Computed values

Calculations on MoCl5 adsorbed on Si(100)-(2×1) surface with one OH and one H per dimer and all OH groups aligned on one side of the row (in-plane cell area 1.18 nm²) with transition-state theory on rev-vdW-DF2//r²SCAN+rVV10 (remark: not checked against measurements; a lower, reacted state exists; includes a surface proton's move) yield a Arrhenius activation energy of molecular desorption (250 °C) of 1.52 eV, a log10 of the rate constant of molecular desorption in s⁻¹ (150 °C) of 1.0, a log10 of the rate constant of molecular desorption in s⁻¹ (250 °C) of 4.5, a log10 of the rate constant of molecular desorption in s⁻¹ (350 °C) of 6.9 and a log10 of the rate constant of molecular desorption in s⁻¹ (450 °C) of 8.5.
With transition-state theory on rev-vdW-DF2//r²SCAN+rVV10, we obtain for HfCl4 adsorbed on a full inhibitor layer of acetone (bound by acetone → C3H5O* + ½ H2; 4.4 per nm²), less one molecule per cell, on bare Ru(0001) (1.57 nm² cell) (remark: not checked against measurements; with estimated vibrations) a Arrhenius activation energy of molecular desorption (250 °C) of 1.06 eV, a log10 of the rate constant of molecular desorption in s⁻¹ (150 °C) of 4.9, a log10 of the rate constant of molecular desorption in s⁻¹ (250 °C) of 7.3 and a log10 of the rate constant of molecular desorption in s⁻¹ (350 °C) of 9.0.
With transition-state theory on optB88-vdW//r²SCAN+rVV10, we obtain for H2 adsorbed on Cu2O(100) with 5.6 bridging OH per nm² (a model of copper's native oxide), carrying the product of O-H* + MoO2(acac)2 → O-MoO2(acac)* + Hacac (in-plane cell area 1.43 nm²) (remark: not checked against measurements; the precursor's own reaction is doubtful) a Arrhenius activation energy of molecular desorption (250 °C) of 0.03 eV, a log10 of the rate constant of molecular desorption in s⁻¹ (150 °C) of 12.9, a log10 of the rate constant of molecular desorption in s⁻¹ (250 °C) of 12.9, a log10 of the rate constant of molecular desorption in s⁻¹ (350 °C) of 13.0 and a log10 of the rate constant of molecular desorption in s⁻¹ (450 °C) of 13.0.
Calculations on bis(1-dimethylamino-2-propoxo)nickel adsorbed on amorphous SiO2 surface bearing 4.1 OH groups per nm² (in-plane cell area 1.45 nm²) with transition-state theory on r²SCAN+rVV10 (remark: not checked against measurements; one patch of a glass that a learned potential made; the slab has a lower form) yield a Arrhenius activation energy of molecular desorption (250 °C) of 1.91 eV, a log10 of the prefactor of molecular desorption in s⁻¹ (250 °C) of 19.1, a log10 of the rate constant of molecular desorption in s⁻¹ (150 °C) of -3.7, a log10 of the rate constant of molecular desorption in s⁻¹ (250 °C) of 0.7, a log10 of the rate constant of molecular desorption in s⁻¹ (350 °C) of 3.6 and a log10 of the rate constant of molecular desorption in s⁻¹ (450 °C) of 5.7.